First-principles data

α-cristobalite SiO2(101) with 4.9 single silanols per nm², band of the Ru-C stretch of CH bonded to two C and Ru (mixed with the skeletal bend at CH bonded to two C and Ru; one mode per cell) at the reacting site after the step Ru(chd)(CO)3 → Ru(chd)(CO)2* + CO (chd = 1,3-cyclohexadiene), 1.6 nm² cell by DFT (PBEsol) (remark: the product may have lower forms) -> average interatomic distance in the bonds that stretch 2.122 Å